{"compound": "tetragonal Ir₅Rh₄(001) slab", "space_group": "I4/mmm", "system": "3.8 Å thick film", "method": "vdW-DF", "DOS near EF (about ±0.2 eV) [states/eV per atom]": 1.847}
{"compound": "Sr2PdCuAs2", "space_group": "P-6m2", "method": "PBEsol", "DOS near EF (about ±0.2 eV) [states/eV per atom]": 0.276, "VRH shear modulus G [GPa]": 37.40, "aggregate Young's modulus Y (VRH) [GPa]": 94.92, "c11 [GPa]": 148.2, "c12 [GPa]": 70.37, "c13 [GPa]": 30.81}
{"compound": "tetragonal V₅RhPt₄(110) slab", "space_group": "P4/mmm", "system": "5.7 Å thick film", "method": "r2SCAN", "DOS near EF (about ±0.2 eV) [states/eV per atom]": 1.073}
{"compound": "cubic TiNi₂Sn(110) slab", "space_group": "Fm3̄m", "system": "4.3 Å thick film", "method": "r²SCAN+rVV10", "DOS near EF (about ±0.2 eV) [states/eV per atom]": 0.883}
{"compound": "monoclinic Au₆Ag₂In", "space_group": "C2/m", "method": "EV93", "remark": "doubtful", "DOS near EF (about ±0.2 eV) [states/eV per atom]": 0.245}
{"compound": "CoSn", "space_group": "P63/mmc", "system": "(10-10) surface, 6.7 Å film", "method": "LDA", "DOS near EF (about ±0.2 eV) [states/eV per atom]": 1.000}
{"compound": "rhombohedral Ti₂Cr₂C₃N(112̄0) slab", "space_group": "R3̄m", "system": "4.4 Å thick film", "method": "HSE06", "DOS near EF (about ±0.2 eV) [states/eV per atom]": 0.288}
{"compound": "monoclinic Nb₂CoSi₂(010) slab", "space_group": "C2/m", "system": "5.5 Å thick film", "method": "r2SCAN", "DOS near EF (about ±0.2 eV) [states/eV per atom]": 0.891}